DFT results

Sr2SnZrO6 (space group Fm-3m) by DFT-PBEsol => electron band mass 0.37 m₀
NiCu2Hg (space group P4/mmm) by DFT (LDA) => θD from the mean sound velocity 321.8 K
dolomite-type MgCdC2O6 by DFT-PBE => electron band mass 0.89 m₀
TlAsGe2N4 (space group I-4) by MACE-MPA-0 (machine-learned potential) => volume per atom 14.3 Å^3/atom
wurtzite indium phosphide (space group No. 186) by r2SCAN+D4 (remark: doubtful) => average high-frequency dielectric constant 9.274; vs measured: InP (cubic, F-43m): electronic permittivity = 9.6
tetragonal TiVO4 (space group No. 113), -1% uniaxial strain along [001] by DFT-r2SCAN => DOS within ~0.4 eV of EF 0.348 states/eV per atom, DOS spin polarization near EF 99.35 %, largest local magnetic moment (spin contribution) 0.796 Bohr magnetons
orthorhombic SrAl2ZrO6 (space group No. 44) by PBE0@PBE => theoretical band gap 6.19 eV
HfZr (space group Pm-3m) by PET-OMat-S (machine-learned potential) => volume per atom 22.5 Å^3/atom
orthorhombic AuNiB (space group No. 31), on the lattice of PdNiB by WC => theoretical band gap 0.00 eV
tetragonal BaSrZr2O6 (space group No. 123), -2.4% biaxial strain in the (110) plane by DFT-PBEsol => harmonic average of the effective mass of holes over crystal directions 1.232 m₀
monoclinic MoCrSi2 (space group No. 4), +1.6% biaxial strain in the (100) plane, other dimensions held by DFT-r2SCAN => DOS within ~0.2 eV of EF 0.860 states/eV per atom, average in-plane normal stress (+ tensile, − compressive) 7.811 GPa
trigonal InB2As3 (space group No. 164) by PBE+D3 => DOS within ~0.4 eV of EF 0.363 states/eV per atom